First-principles data

CoB (cobalt monoboride) in I4_1/amd, no. 141 was studied in PBE, where its crystal density equals 7.41 g/cc, its E_hull (compound itself excluded from the hull) equals 42 meV per atom, its cohesive energy (E_coh) equals 5.99 eV/atom and its electronic density of states at the Fermi level N(EF) equals 0.72 per eV per atom. Measurements on CoB (Pnma) find a density of 7.25 g/cm³ (single crystal, 291 K, specific gravity).